Calculated properties

At the r2SCAN+U+rVV10 level, Na2Mn2(C2O4)(SO3)2·2H2O (C2/c) shows a field gradient Vzz (Na) of -0.99 ×10²¹ V/m², a field gradient's asymmetry (Na) of 0.82, a quadrupole coupling size (Na) of 2.49 MHz, a highest NQR line (Na) of 1.38 MHz, a field gradient Vzz (Mn) of 2.17 ×10²¹ V/m² and a field gradient's asymmetry (Mn) of 0.36. At the r2SCAN+rVV10 level, Ba3Al2Sb4 (C2/m, monoclinic) shows a field gradient Vzz (Al) of -1.30 ×10²¹ V/m², a field gradient's asymmetry (Al) of 0.12, a quadrupole coupling size (Al) of 4.60 MHz and a highest NQR line (Al) of 1.37 MHz. At the r2SCAN+rVV10 level, KAgHgBr6 (P1, triclinic) shows a field gradient Vzz (K) of -1.14 ×10²¹ V/m², a field gradient's asymmetry (K) of 0.57, a quadrupole coupling size (K) of 1.66 MHz, a highest NQR line (K) of 0.876 MHz, a field gradient Vzz (Ag) of -11.9 ×10²¹ V/m² and a field gradient's asymmetry (Ag) of 0.47. At the r2SCAN level, LiYS2 (R-3m, rhombohedral) shows a field gradient Vzz (Li) of 0.024 ×10²¹ V/m², a field gradient's asymmetry (Li) of 0.00, a quadrupole coupling size (Li) of 0.023 MHz, a highest NQR line (Li) of 0.011 MHz, a field gradient Vzz (Y) of 1.02 ×10²¹ V/m² and a field gradient's asymmetry (Y) of 0.00. At the r2SCAN+rVV10 level, RbK2PaS4 (P2/m, monoclinic) shows a field gradient Vzz (Rb) of -6.58 ×10²¹ V/m², a field gradient's asymmetry (Rb) of 0.67, a quadrupole coupling size (Rb) of 21.2 MHz, a highest NQR line (Rb) of 11.4 MHz, a field gradient Vzz (Pa) of -30.7 ×10²¹ V/m² and a field gradient's asymmetry (Pa) of 0.97. According to r2SCAN+rVV10, Ba2SnTe2F2 (P-4m2, tetragonal) has a field gradient Vzz (Te) of -19.4 ×10²¹ V/m² and a field gradient's asymmetry (Te) of 0.16. According to r2SCAN+rVV10, C14H15BrN2O4 (P21) has a field gradient Vzz (Br) of 72.7 ×10²¹ V/m², a field gradient's asymmetry (Br) of 0.08, a quadrupole coupling size (Br) of 543 MHz and a highest NQR line (Br) of 272 MHz. At the r2SCAN+U+rVV10 level, Cs2PbMnBr6 (P-3m1, trigonal) shows a field gradient Vzz (Cs) of 3.49 ×10²¹ V/m², a field gradient's asymmetry (Cs) of 0.00, a quadrupole coupling size (Cs) of 0.289 MHz, a highest NQR line (Cs) of 0.062 MHz, a field gradient Vzz (Pb) of -8.04 ×10²¹ V/m² and a field gradient's asymmetry (Pb) of 0.00. At the r2SCAN level, chalcopyrite CdGeP2 (I-42d, tetragonal) shows a field gradient Vzz (P) of -7.18 ×10²¹ V/m² and a field gradient's asymmetry (P) of 0.81. At the r2SCAN level, Y6GeP2Se3 (C2/m, monoclinic) shows a field gradient Vzz (Ge) of -0.57 ×10²¹ V/m², a field gradient's asymmetry (Ge) of 0.62, a quadrupole coupling size (Ge) of 2.69 MHz, a highest NQR line (Ge) of 0.434 MHz, a field gradient Vzz (P) of 0.49 ×10²¹ V/m² and a field gradient's asymmetry (P) of 0.60. At the r2SCAN level, CaNiSn2 (P21/m, monoclinic) shows a field gradient Vzz (Ca) of 1.29 ×10²¹ V/m², a field gradient's asymmetry (Ca) of 0.29, a quadrupole coupling size (Ca) of 1.28 MHz, a highest NQR line (Ca) of 0.271 MHz, a field gradient Vzz (Ni) of -2.10 ×10²¹ V/m² and a field gradient's asymmetry (Ni) of 0.44. At the r2SCAN level, Pd12Zn3As (P4/mmm) shows a field gradient Vzz (As) of 1.90 ×10²¹ V/m², a field gradient's asymmetry (As) of 0.00, a quadrupole coupling size (As) of 14.3 MHz and a highest NQR line (As) of 7.15 MHz. According to r2SCAN+U, K3InNp2O9 (P-3m1) has a field gradient Vzz (In) of 0.086 ×10²¹ V/m², a field gradient's asymmetry (In) of 0.00, a quadrupole coupling size (In) of 1.60 MHz and a highest NQR line (In) of 0.267 MHz. According to r2SCAN, LaY5Mg4 (P4/mmm, tetragonal) has a field gradient Vzz (La) of -6.01 ×10²¹ V/m², a field gradient's asymmetry (La) of 0.00, a quadrupole coupling size (La) of 29.9 MHz and a highest NQR line (La) of 6.41 MHz. According to r2SCAN, Sr2BiNbO6 (Pn-3, cubic) has a field gradient Vzz (Bi) of -1.13 ×10²¹ V/m², a field gradient's asymmetry (Bi) of 0.00, a quadrupole coupling size (Bi) of 11.5 MHz, a highest NQR line (Bi) of 1.92 MHz, a field gradient Vzz (Nb) of -0.38 ×10²¹ V/m² and a field gradient's asymmetry (Nb) of 0.00. At the r2SCAN level, Ti2Ni (Fd-3m, cubic) shows a field gradient Vzz (Ni) of 3.24 ×10²¹ V/m², a field gradient's asymmetry (Ni) of 0.00, a quadrupole coupling size (Ni) of 12.7 MHz and a highest NQR line (Ni) of 6.35 MHz. At the r2SCAN level, Sc4Mo2Zn3C3 (C2/c, monoclinic) shows a field gradient Vzz (Mo) of 6.20 ×10²¹ V/m², a field gradient's asymmetry (Mo) of 0.07, a quadrupole coupling size (Mo) of 3.30 MHz and a highest NQR line (Mo) of 0.989 MHz. According to r2SCAN, Ca3PdIn3Ge2 (P-62m) has a field gradient Vzz (Ge) of -14.2 ×10²¹ V/m², a field gradient's asymmetry (Ge) of 0.00, a quadrupole coupling size (Ge) of 67.4 MHz and a highest NQR line (Ge) of 11.2 MHz. According to r2SCAN+rVV10, C7H7ClCuNO (P21/c) has a field gradient Vzz (Cl) of -7.06 ×10²¹ V/m², a field gradient's asymmetry (Cl) of 0.44, a quadrupole coupling size (Cl) of 13.9 MHz and a highest NQR line (Cl) of 7.19 MHz. At the r2SCAN+U+rVV10 level, PbV2Cl6 (P-31m) shows a field gradient Vzz (Cl) of -8.23 ×10²¹ V/m², a field gradient's asymmetry (Cl) of 0.40, a quadrupole coupling size (Cl) of 16.3 MHz and a highest NQR line (Cl) of 8.35 MHz. At the r2SCAN level, Ag5Zn4In (P4/mmm, tetragonal) shows a field gradient Vzz (In) of -1.74 ×10²¹ V/m², a field gradient's asymmetry (In) of 0.00, a quadrupole coupling size (In) of 32.5 MHz and a highest NQR line (In) of 5.41 MHz. At the r2SCAN level, SrRh2Si (Pmmn, orthorhombic) shows a field gradient Vzz (Si) of 1.93 ×10²¹ V/m² and a field gradient's asymmetry (Si) of 0.73. At the r2SCAN+rVV10 level, SrCuTe2Se4 (I-42m, tetragonal) shows a field gradient Vzz (Sr) of -2.49 ×10²¹ V/m², a field gradient's asymmetry (Sr) of 0.00, a quadrupole coupling size (Sr) of 18.4 MHz, a highest NQR line (Sr) of 3.07 MHz, a field gradient Vzz (Cu) of -1.00 ×10²¹ V/m² and a field gradient's asymmetry (Cu) of 0.00. According to r2SCAN, Ca4MgAg3 (P4/mmm) has a field gradient Vzz (Ca) of 0.09 ×10²¹ V/m², a field gradient's asymmetry (Ca) of 0.74, a quadrupole coupling size (Ca) of 0.089 MHz, a highest NQR line (Ca) of 0.018 MHz, a field gradient Vzz (Mg) of -0.15 ×10²¹ V/m² and a field gradient's asymmetry (Mg) of 0.00. According to r2SCAN+U, PbPuO4 (Pbcm, orthorhombic) has a field gradient Vzz (Pb) of -15.0 ×10²¹ V/m² and a field gradient's asymmetry (Pb) of 0.21. According to r2SCAN+rVV10, C18H18Br2O10 (P-1, triclinic) has a field gradient Vzz (Br) of 75.1 ×10²¹ V/m², a field gradient's asymmetry (Br) of 0.03, a quadrupole coupling size (Br) of 560 MHz and a highest NQR line (Br) of 280 MHz. At the r2SCAN level, Ba3SrSn4O12 (Pmmm, orthorhombic) shows a field gradient Vzz (Sr) of 0.97 ×10²¹ V/m², a field gradient's asymmetry (Sr) of 0.00, a quadrupole coupling size (Sr) of 7.16 MHz and a highest NQR line (Sr) of 1.19 MHz. At the r2SCAN+rVV10 level, Rb4GeSiTe6 (P1, triclinic) shows a field gradient Vzz (Ge) of -6.51 ×10²¹ V/m², a field gradient's asymmetry (Ge) of 0.91, a quadrupole coupling size (Ge) of 30.8 MHz, a highest NQR line (Ge) of 4.78 MHz, a field gradient Vzz (Si) of 2.49 ×10²¹ V/m² and a field gradient's asymmetry (Si) of 0.94. According to r2SCAN, Nb2V3B6 (Cmmm, orthorhombic) has a field gradient Vzz (Nb) of -1.65 ×10²¹ V/m², a field gradient's asymmetry (Nb) of 0.59, a quadrupole coupling size (Nb) of 12.7 MHz and a highest NQR line (Nb) of 2.06 MHz. At the r2SCAN level, TiSnAs (P4/nmm, tetragonal) shows a field gradient Vzz (Ti) of -0.84 ×10²¹ V/m², a field gradient's asymmetry (Ti) of 0.00, a quadrupole coupling size (Ti) of 5.01 MHz, a highest NQR line (Ti) of 1.07 MHz, a field gradient Vzz (Sn) of -20.7 ×10²¹ V/m² and a field gradient's asymmetry (Sn) of 0.00. At the r2SCAN level, YTaAl (P4/nmm, tetragonal) shows a field gradient Vzz (Al) of -0.79 ×10²¹ V/m², a field gradient's asymmetry (Al) of 0.00, a quadrupole coupling size (Al) of 2.82 MHz and a highest NQR line (Al) of 0.845 MHz. According to r2SCAN+rVV10, Ba2Bi3 (P4/mbm, tetragonal) has a field gradient Vzz (Ba) of 4.73 ×10²¹ V/m², a field gradient's asymmetry (Ba) of 0.04, a quadrupole coupling size (Ba) of 27.0 MHz and a highest NQR line (Ba) of 13.5 MHz.